Calculated properties

| Formula | Space group | Functional | Result |
|---|---|---|---|
| As₄Ca₃Cu₃O₁₆ | P2₁/c, #14 | DFT (r2SCAN) | magnetic moment 0.04 μB per atom |
| La2Pt4Sn3Sb | P-4m2 | DFT (r2SCAN) | electrons per atom (filled shells, Sn 5s) 1.4; band centre from the Fermi level (filled shells, Sn 5s) -7.96 eV; electrons per atom (filled shells, Sn 5p) 2.7; band centre from the Fermi level (filled shells, Sn 5p) -3.44 eV; electrons per atom (filled shells, Sb 5s) 1.6; band centre from the Fermi level (filled shells, Sb 5s) -10.27 eV |
| AgBr₆PRb₂ | Fm3̄m, #225 | r2SCAN + SOC | valence spin splitting 0.00 meV; valence spin splitting coefficient α 0.00 eV Å; conduction spin splitting 0.00 meV; conduction spin splitting coefficient α 0.00 eV Å |
| palladium copper silicide PdCu₅Si₂ | Immm, #71 | DFT (r2SCAN) | mean Bader charge (Pd) -0.39 e; mean Bader charge (Cu) 0.01 e; mean Bader charge (Si) 0.18 e |
| N₃PTi | P1̄, #2 | r2SCAN + SOC | r2SCAN gap with the coupling 0.86 eV |
| NaLiCuF4 | Imma | DFT (r2SCAN) | volume 11.2 Å³ per atom |
| Li₃Ba₂CdBi₄ intermetallic | P4̄m2, #115 | r2SCAN+rVV10 | mean interband ε2 from 800 to 2500 nm 2.3 |
| rubidium gold plutonium selenide RbAuPuSe₃ | Cmcm, #63 | r2SCAN+rVV10 | volume 27.9 Å³ per atom |